Calculated properties

According to DFT (r2SCAN), the (1 1 0) surface plane of half-Heusler titanium nickel tin (top layer TiNiSn, then TiNiSn, from the bulk band edges) has an electron affinity (EA) of 4.12 eV. At the DFT (r2SCAN) level, the (1 0 0) surface plane of Sr(NO2)2·H2O [P21, monoclinic] (top layer 2 O (out of O2H), then 2 N (out of N2O), O (out of N2O), N, H (out of O2H) and 2 O, from the bulk band edges) shows an electron affinity (EA) of 4.65 eV. At the hybrid DFT (HSE06) level, the (0 0 1) surface plane of post-perovskite calcium stannate (top layer O, then Sn, from the bulk band edges) shows an electron affinity (EA) of 4.15 eV. According to hybrid DFT (HSE06), the (0 0 1) surface plane of InAsO4·H2O [P-1, triclinic] (top layer O, then O and InH, from the bulk band edges) has an electron affinity (EA) of 4.36 eV. At the hybrid DFT (HSE06) level, the (10-12) surface of Mg2ZnO3 [P-3m1] (ending in Mg2ZnO3 over Mg2ZnO3, from the bulk band edges) shows an electron affinity (EA) of 1.06 eV. At the r2SCAN+rVV10 level, the (1 0 0) surface plane of Ba3Sb4 [Fdd2, orthorhombic] (top layer 2 Sb, then 3 Ba, from the bulk band edges) shows an electron affinity (EA) of 3.17 eV. At the DFT (r2SCAN) level, the (10-12) surface plane of CaZn2P2 [P-3m1, trigonal] (top layer a half layer of Ca, then Zn, from the bulk band edges) shows an electron affinity (EA) of 2.29 eV. At the hybrid DFT (HSE06) level, the (0001) surface plane of lanthanum fluoride (LaF3) [P63/mmc, hexagonal] (top layer F, then LaF, from the bulk band edges) shows an electron affinity (EA) of 0.45 eV.